Computed values

* PtS2 [P-3m1], sheet, thickness of 4 layers: HSEsol VBM depth below vacuum 5.76 eV